First-principles data

formula	symmetry	system	method	lattice thermal conductivity along the a axis within a single 100 nm grain [W/m-K]	lattice thermal conductivity along the b axis within a single 100 nm grain [W/m-K]	lattice thermal conductivity along the c axis within a single 100 nm grain [W/m-K]
tetragonal As$_2$BaSi$_2$	P4$_2$mc	temp. 300 K	r2SCAN+rVV10	1.5	1.5	1.2